First-principles data

r²SCAN+rVV10 predicts that BaCaMgP2 in #36 has an average volume of barium atoms by Bader partitioning of 29.1 Å^3, an average volume of calcium atoms by Bader partitioning of 14.1 Å^3, an average volume of magnesium atoms by Bader partitioning of 6.8 Å^3 and an average volume of phosphorus atoms by Bader partitioning of 40.5 Å^3.

r²SCAN+rVV10 predicts that La6As3PS2 in #12 has a minimum La–P interatomic distance of 2.99 Å, a minimum La–As interatomic distance of 3.02 Å and a minimum La–S interatomic distance of 3.02 Å.

r²SCAN+rVV10 gives K3Ce3PaSe8 in #166 an effective mass of conduction electrons within the a–b plane of 18 m_e.

r²SCAN predicts that K3DySi2O7 in #193 has a bulk elastic modulus of 97 GPa.

r²SCAN gives Na4Al3Si9O24Cl in #1 an E_form of -2.96 eV atom⁻¹.

r²SCAN+U shifted to the HSE06 gap predicts that o-terbium manganite (remark: 4f levels left out) has a calculated absorption edge offset above Eg of 0.78 eV, a direct absorption edge (α = 10 μm⁻¹) of 2.94 eV, a direct-transition absorption coefficient α(589 nm) of 0.018 per μm and a photovoltaic efficiency limit of a 0.5 μm film from direct optical transitions of 6.7 %.

r²SCAN+rVV10 shifted to the HSE06 gap gives Rb2CrVS4 in #15 a calculated absorption edge offset above Eg of 0.02 eV, a direct absorption edge (α = 10 μm⁻¹) of 1.84 eV, a direct-transition absorption coefficient α(589 nm) of 3.2 per μm and a photovoltaic efficiency limit of a 0.5 μm film from direct optical transitions of 27.0 %.

r²SCAN predicts that La3Mg7Al4 in #12 has a bandwidth of hyperbolic dispersion of 0.00 eV and a ⟨ε2^inter⟩ (800–2500 nm) of 43.

r²SCAN gives Ta2NbMo in #225 a real part ε1 of the complex permittivity for 633 nm light of -2.3 and an imaginary part of the dielectric function at 633 nm of 16.

r²SCAN gives Rb3CmSb2O6 in P-3m1 a calculated band gap with SOC of 2.34 eV.

r²SCAN predicts that WPd6Al in #123 has a logarithmic volume derivative of the magnetic moment of 11.0 and a hydrostatic bulk modulus of 206 GPa.

r²SCAN+rVV10 gives C11H15N5O3S in #4 a hole effective mass along the b axis of 6.6 m_e and a hole mass parallel to the c-axis of 26 m_e.